the first intermediate in the aqueous cleavage of the Hf-O bond of Hf(OH)3-OY(OH)2(H2O) (a cluster model of doped or mixed HfO2) by H2O2 (keeping its O-O bond) (3 further explicit waters, etchant at 1 mol/L, a path on which the metal first binds the new group; at this point: with the bond whole and a new group other than water on the metal) was studied in B3LYP-D4/C-PCM, where its Hf-O bond distance (bond to the leaving group) equals 2.181 Å.
Within HISS + one-dimensional multiphonon theory with HSE06 coupling, Mg on Al's site in rhombohedral LaAlO3 (R-3c) (net spin 1 μB at charge 0 and 0 μB at charge -1) (remark: from an extrapolated curve; other routes probably dominate; such values missed their lab check badly, and real capture can be far faster) is found to have a σ_p(T = 300 K) for direct multiphonon capture of a hole at a defect of charge -1 of 3.4e-15 cm².
Within r2SCAN on r2SCAN+rVV10 geometries, a surface O atom (bonded to 3 Hf, and to Si of the adsorbate; 1.3 Å below the adsorbate-free surface's top heavy atom) beside the adsorbed product of the step O-Si(OEt)3* + H2O → O-Si(OH)(OEt)2* + EtOH (earlier: Si(OEt)4 binds at O-H and loses OEt as EtOH) on OH-terminated m-HfO₂(-111) (terminal OH: 2.3 nm⁻², bridging OH: 2.3 nm⁻²) (adsorbed at a surface density of 0.76 × 10¹⁴ per cm²) (remark: the product may have lower forms) is found to have a Bader atomic charge q(O) in the electronic ground state of -1.44 e and an O Bader charge (core-hole state, incl. hole charge) of -0.87 e.
Within rev-vdW-DF2, atomic H on acac-precovered Mo(321) (1.8 acac/nm²) (1.67 nm² cell, acac: acetylacetonate) (remark: the layer has a lower arrangement that the search missed) is found to have a net adsorbate charge (Bader partitioning of the electron density) of -0.44 e, an adsorbate-induced work function change of 0.50 eV and a highest adsorbate normal-mode frequency (harmonic approximation) of 1309 cm^-1.